Calculated properties

| Crystal | Case | Theory | Remark | Lowest-energy charge state with the Fermi level at the GaAs valence band edge [e] | Stable charge state for the Fermi level at the GaAs conduction band minimum [e] |
|---|---|---|---|---|---|
| O vacancy with added H near the Al2O3/Ga-terminated GaAs(001) interface | 0.1 Å into the amorphous Al2O3 from interface 1, the upper cation-terminated (001) face of GaAs against Al2O3 | r2SCAN meta-GGA | one site in one model; shallow levels aren't counted; includes a wider rearrangement of the stack; its depth differs with its charge | 3 | 1 |
| interstitial hydrogen close to the interface between pseudomorphic Al0.25Ga0.75As and GaAs(001) | 2.8 Å into the Al0.25Ga0.75As from interface 1, bonded to 1 As + 1 Ga at charge +1, bonded to 1 Al at charge -1 | HISS | one site in one model; shallow levels aren't counted; its depth differs with its charge | 1 | -1 |